Calculated properties

## SiHI<sub>3</sub>* scission to SiHI<sub>2</sub>* + I* over Ni-terminated δ-phase Ni<sub>2</sub>Si (100) (lattice axes b < a < c) carrying 2.9 preadsorbed PF<sub>3</sub> per nm², 1.05 nm² cell
harmonic transition-state theory on r2SCAN+rVV10//rev-vdW-DF2 results
remark: the same calculation in rev-vdW-DF2 missed its lab check on clean surfaces' barriers; the layer rearranges into a higher form than its reference, and a lower one may exist; an adsorbate has partly split; an adsorbed state may be short-lived
decadic logarithm of the forward rate coefficient in s⁻¹ at 200 °C: 8.9
decadic logarithm of the forward rate coefficient in s⁻¹ at 300 °C: 9.6
decadic logarithm of the forward rate coefficient in s⁻¹ at 400 °C: 10.0

## interstitial H near the interface of HfO2 on GaN(0001), 1.3 Å into the amorphous HfO2 from interface 1, the Ga face, (0001), of GaN against HfO2, bonded to 1 O at charge +1, bonded to 2 Hf at charge -1, Fermi level at the VBM of GaN, against H2 molecules
r2SCAN meta-GGA results
remark: one site in one model; the H stays a proton, with its electrons on the stack's own atoms; not checked against measurements
E<sub>f</sub> (q = 0): 1.32 eV